Simulation summary

Crystal  Case  Method  Remark  Activation barrier from the separately adsorbed reactants [eV]
the reaction SiCl* + H* → HCl* + Si* on Rh(211)  -  rev-vdW-DF2  this method missed its lab check; the path may rise further; only an estimate, as no saddle converged; a reactant or product has no intact minimum  3.03
elementary step IrCl₃* + Si* → IrCl₂* + SiCl* on Ir(111)  -  rev-vdW-DF2  this method missed its lab check; the barrier may be too low, as DFT didn't follow the whole path; a lower minimum lies just before the saddle  0.04
reaction Ru(CH3)Cp(CO)2* + O* → Ru(CH3)(CO)2* + cyclo[CH(O)CHCHCHCH]* on Ru(0001)  -  r²SCAN+rVV10//rev-vdW-DF2  the same calculation in rev-vdW-DF2 missed its lab check; only an estimate, as no saddle converged  2.02
step Si₂H₆* + Cl* → SiH₃SiH₂* + HCl* on the Ni-terminated δ-Ni₂Si(100) surface (axis setting b < a < c)  -  RPBE//rev-vdW-DF2  -  1.32
reaction Mo(PhEt)* + O* → Mo* + cyclo[C(CH2CH3)CHCH(O)CHCHCH]* on Mo(111)  PhEt: ethylbenzene  RPBE//rev-vdW-DF2  the saddle is only one stage's, and another may be higher; DFT didn't follow the whole path; an earlier saddle may be higher  2.78
Br* + Si₃H₈* → HBr* + SiH₃SiH₂SiH₂* on Si-terminated Mo₃Si(110)  -  RPBE//rev-vdW-DF2  -  1.16
bimolecular surface step from Al(N(CH₃)₂)3* + TiCl₄* to Al(N(CH₃)₂)3Cl* + TiCl₃* on Al₃Ti(110) terminated by Al atoms  -  rev-vdW-DF2  this method missed its lab check  1.27
elementary step H₂* + Cl* → HCl* + H* on CoSi₂(110) with mixed Co/Si termination  -  rev-vdW-DF2  this method missed its lab check  1.17